formula, system, method, remark, BDE at 0 K [eV]
the gas-phase dissociation Si(allyl)Me3 → Si(allyl)Me2 + CH3, -, r²SCAN-D4//ωB97X-D3(BJ), not checked against measurements, 3.47
dissociation of MoClBr2 into MoClBr and Br in the gas phase, -, CCSD(T)//ωB97X-D3(BJ), not checked against measurements, 3.30
gas-phase dissociation Hf(NMe2)(OH)3 → Hf(OH)3 + NMe2, -, ωB97M-V//ωB97X-D3(BJ), not checked against measurements, 3.97
dissociation of WCl4 into WCl3 and Cl in the gas phase, -, CCSD(T)//ωB97X-D3(BJ), not checked against measurements, 3.74
the gas-phase dissociation RuFCl → RuF + Cl, -, r²SCAN-D4//ωB97X-D3(BJ), not checked against measurements, 4.50
the gas-phase dissociation SiH2(CO) → SiH(CO) + H, -, PBE0-D3(BJ)//ωB97X-D3(BJ), not checked against measurements, 2.83
cleavage of the W(CO)–NO bond in gas-phase W(CO)(NO), -, PBE0-D3(BJ)//ωB97X-D3(BJ), not checked against measurements; a ground state's spin is unsure, 3.48
dissociation of GeO(OH) into Ge(OH) and O in the gas phase, -, PBE0-D3(BJ)//ωB97X-D3(BJ), not checked against measurements, 4.06
Be–O bond in gas-phase BeO, -, PBE0-D3(BJ)//ωB97X-D3(BJ), not checked against measurements, 4.40
the gas-phase dissociation RhClBr → RhBr + Cl, -, ωB97M-V//ωB97X-D3(BJ), not checked against measurements, 2.98
gas-phase dissociation RhMeF → RhF + CH3, -, ωB97M-V//ωB97X-D3(BJ), not checked against measurements, 2.09
dissociation of NH2OH into HONH and H in the gas phase, parent molecule: hydroxylamine, ωB97M-V//ωB97X-D3(BJ), not checked against measurements, 3.55
dissociation of AsO2Cl into AsO2 and Cl in the gas phase, -, CCSD(T)//ωB97X-D3(BJ), not checked against measurements, 2.65
gas-phase dissociation MoO(OMe) → Mo(OMe) + O, -, B2GP-PLYP-D3(BJ)//ωB97X-D3(BJ), not checked against measurements, 6.96
gas-phase dissociation Mg(NMe2)(OH) → Mg(NMe2) + OH, -, PBE0-D3(BJ)//ωB97X-D3(BJ), not checked against measurements, 4.40
dissociation of SOBr into SBr and O in the gas phase, -, CCSD(T)//ωB97X-D3(BJ), not checked against measurements, 4.57
gas-phase dissociation GeEtCl → GeCl + C2H5, -, PBE0-D3(BJ)//ωB97X-D3(BJ), not checked against measurements, 2.47
the gas-phase dissociation AlHEt → AlH + C2H5, -, r²SCAN-D4//ωB97X-D3(BJ), not checked against measurements, 1.83
dissociation of GaCl2I into GaCl2 and I in the gas phase, -, B2GP-PLYP-D3(BJ)//ωB97X-D3(BJ), not checked against measurements, 2.95
dissociation of MoOCl(OH) into MoO(OH) and Cl in the gas phase, -, CCSD(T)//ωB97X-D3(BJ), not checked against measurements; some of this molecule's thresholds have a large triples correction, 4.27
gas-phase dissociation Mg(iPr-amd)2 → Mg(iPr-amd) + iPr-amd, "iPr-amd: N,N'-diisopropylacetamidinato", ωB97M-V//ωB97X-D3(BJ), not checked against measurements, 4.68
the gas-phase dissociation MoO2(NEtMe) → MoO2 + NEtMe, -, ωB97M-V//ωB97X-D3(BJ), not checked against measurements, 3.82
gas-phase dissociation ZrCl4(PMe3) → ZrCl3(PMe3) + Cl, -, r²SCAN-D4//ωB97X-D3(BJ), not checked against measurements, 4.69
gas-phase dissociation Y(OMe) → Y + OCH3, -, ωB97M-V//ωB97X-D3(BJ), not checked against measurements; an atom's spin-orbit lowering may be too small, 5.06